We ran PBE on a two-dimensional structure of ordered W$_{0.5}$Mo$_{0.5}$Te$_{2}$ (+2.4% biaxial strain in its plane) and found that its E$_{vac}$ − E$_{F}$ is 4.6 eV.

We ran HSEsol on a two-dimensional structure of WHfTe$_{4}$ (+0.5% biaxial strain in its plane) and found that its E$_{vac}$ − E$_{F}$ is 5.5 eV.

When a two-dimensional structure of Mn$_{2}$VSbTe$_{5}$ is calculated with PBEsol (remark: doubtful), the E$_{vac}$ − E$_{F}$ is 5.0 eV.

When a two-dimensional structure of NbW$_{3}$Se$_{8}$ is calculated with PBEsol, the E$_{vac}$ − E$_{F}$ is 5.3 eV.

When a two-dimensional structure of TaTeSe is calculated with r²SCAN, the E$_{vac}$ − E$_{F}$ is 5.2 eV.

When a two-dimensional structure of TiSeTe (-1% uniaxial strain along a shortest lattice vector) is calculated with PBE (remark: doubtful), the E$_{vac}$ − E$_{F}$ is 5.0 eV.

We ran PW91 on a two-dimensional structure of WReS$_{4}$ and found that its E$_{vac}$ − E$_{F}$ is 4.3 eV.

We ran LDA on a two-dimensional structure of W$_{2}$NbS$_{5}$Se (remark: doubtful) and found that its E$_{vac}$ − E$_{F}$ is 5.8 eV.

When a two-dimensional structure of CuSnO$_{2}$ is calculated with r²SCAN (remark: doubtful), the E$_{vac}$ − E$_{F}$ is 4.9 eV.

When a two-dimensional structure of PtTa$_{2}$S$_{4}$Se$_{2}$ is calculated with PBE (remark: doubtful), the E$_{vac}$ − E$_{F}$ is 5.2 eV.

We ran PBE on a two-dimensional structure of TaWS$_{2}$Se$_{2}$ (+1.5% biaxial strain in its plane) (remark: doubtful) and found that its E$_{vac}$ − E$_{F}$ is 5.7 eV.

When a sheet of TiZrSe2Te2 (on the lattice of HfZrSe2Te2) is calculated with MS2 (remark: doubtful), the E$_{vac}$ − E$_{F}$ is 4.9 eV.

When a sheet of VSnS4 (on the lattice of VSnSe4) is calculated with PBE, the E$_{vac}$ − E$_{F}$ is 6.1 eV.

We ran PBE on a two-dimensional structure of NbSSe (remark: doubtful) and found that its E$_{vac}$ − E$_{F}$ is 5.7 eV.

We ran LDA on a sheet of MoReSe3S (+1.2% uniaxial strain along a shortest lattice vector) and found that its E$_{vac}$ − E$_{F}$ is 4.4 eV.

When a sheet of SnV2S6 is calculated with PBEsol, the E$_{vac}$ − E$_{F}$ is 5.8 eV.

When a two-dimensional structure of CoOCl is calculated with PBEsol, the E$_{vac}$ − E$_{F}$ is 5.7 eV.

When a two-dimensional structure of ordered TiS$_{0.5}$Se$_{1.5}$ is calculated with RPBE, the E$_{vac}$ − E$_{F}$ is 5.3 eV.

We ran LDA on a two-dimensional structure of ZrSeTe (+2% uniaxial strain in its plane, at right angles to a shortest lattice vector, other dimensions held) and found that its E$_{vac}$ − E$_{F}$ is 5.2 eV.

We ran AM05 on an ultrathin sheet of W2ReS6 and found that its E$_{vac}$ − E$_{F}$ is 3.9 eV.

When a sheet of TiSTe (on the lattice of HfSTe) is calculated with PBE, the E$_{vac}$ − E$_{F}$ is 5.3 eV.

We ran PW91 on a sheet of NbOTe (on the lattice of NbOSe) (remark: doubtful) and found that its E$_{vac}$ − E$_{F}$ is 4.3 eV.

When a sheet of Sb is calculated with LDA (remark: doubtful), the E$_{vac}$ − E$_{F}$ is 4.0 eV.

When a two-dimensional structure of TaWS$_{4}$ (+3.6% biaxial strain in its plane) is calculated with LDA, the E$_{vac}$ − E$_{F}$ is 6.2 eV.

We ran r²SCAN on a sheet of HfSnSe4 and found that its E$_{vac}$ − E$_{F}$ is 6.1 eV.

We ran r²SCAN on a two-dimensional structure of Sn$_{2}$VSe$_{6}$ (+0.75% biaxial strain in its plane) and found that its E$_{vac}$ − E$_{F}$ is 5.9 eV.

When a sheet of GeIn2Te4 (-1.5% biaxial strain in its plane) is calculated with r²SCAN, the E$_{vac}$ − E$_{F}$ is 5.2 eV.

When a sheet of HfZrTe2Se2 (-0.8% biaxial strain in its plane) is calculated with WC (remark: doubtful), the E$_{vac}$ − E$_{F}$ is 5.0 eV.

When a sheet of Ti4SSeTe6 is calculated with LDA, the E$_{vac}$ − E$_{F}$ is 5.1 eV.

We ran PBE on a two-dimensional structure of Mo$_{3}$SnTe$_{8}$ (remark: doubtful) and found that its E$_{vac}$ − E$_{F}$ is 4.5 eV.

When a two-dimensional structure of ZrSnS$_{2}$Se$_{2}$ is calculated with PBEsol (remark: doubtful), the E$_{vac}$ − E$_{F}$ is 6.0 eV.

We ran PBEsol on a two-dimensional structure of palladium dibromide and found that its E$_{vac}$ − E$_{F}$ is 5.3 eV.